Simulation summary

Q: What does r2SCAN+D3(BJ)-ATM give for Ca1 O3 S1 Sr3 (Amm2, orthorhombic)?
A: The cell volume per atom is 18.5 Å^3/atom.

Q: What does r²SCAN give for Al4 As1 Te3 (I4/mmm, tetragonal)?
A: The cell volume per atom is 23.2 Å^3/atom.